Simulation summary

According to r²SCAN, Mg3PdGa2Al3 (P-62m) has a volume per atom of 17.7 A^3/atom.